{"formula": "MgHfF6", "sg": "Fm-3m", "xc": "DFT (r2SCAN)", "formation energy [eV/atom]": -4.0}